Simulation summary

Task: estimate the ωB97M-V/SMD//B3LYP-D4 result for the first TS for cleaving the Si-C bond of an organosilicate low-k cluster, Si(OH)3-CH3, by aqueous HF2⁻ (1 further explicit water, etchant at 1 mol/L, associative path; at this point: Si-F forms).
Answer: Si-C Wiberg bond order (bond to the leaving group) 0.78, intrinsic atomic orbital charge on the central Si 1.82 e, intrinsic atomic orbital charge on the leaving C -0.93 e and Si-F Wiberg bond order (forming bond) 0.21

Q: What does ωB97M-V/SMD//B3LYP-D4 give for the intermediate in the aqueous cleavage of the Si-C bond of SiF3-CH2SiH3 (a cluster model of SiC or SiCO) by H3PO4 (3 further explicit waters, etchant at 1 mol/L, associative path; at this point: adduct)?
A: The Si-C Wiberg bond order (bond to the leaving group) is 0.72, the intrinsic atomic orbital charge on the central Si is 1.86 e and the intrinsic atomic orbital charge on the leaving C is -1.11 e.

Task: estimate the ωB97M-V/SMD//B3LYP-D4 result for the first transition state in the aqueous cleavage of the Si-C bond of Si(OSiH3)2(OH)-CH3 (a cluster model of a low-k organosilicate) by water (helped by ethylenediamine) (3 further explicit waters, etchant at 1 mol/L, associative path; at this point: Si-O forms and H transfer).
Answer: Si-C Wiberg bond order (bond to the leaving group) 0.80, intrinsic atomic orbital charge on the central Si 1.76 e, intrinsic atomic orbital charge on the leaving C -0.91 e and Si-O Wiberg bond order (forming bond) 0.25

Task: estimate the ωB97M-V/SMD//B3LYP-D4 result for the first transition state in the aqueous cleavage of the Si-C bond of Si(OH)3-CH2SiH3 (a cluster model of SiC or SiCO) by water (6 further explicit waters, in pure water, associative path; at this point: Si-O forms).
Answer: Si-C Wiberg bond order (bond to the leaving group) 0.78, intrinsic atomic orbital charge on the central Si 1.81 e, intrinsic atomic orbital charge on the leaving C -1.12 e and Si-O Wiberg bond order (forming bond) 0.17

Q: What does ωB97M-V/SMD//B3LYP-D4 give for the intermediate in the aqueous cleavage of the Si-C bond of Si(OH)2F-CH3 (a cluster model of a low-k organosilicate) by water (helped by NH3) (3 further explicit waters, etchant at 1 mol/L, associative path; at this point: adduct)?
A: The Si-C Wiberg bond order (bond to the leaving group) is 0.76, the intrinsic atomic orbital charge on the central Si is 1.81 e and the intrinsic atomic orbital charge on the leaving C is -0.93 e.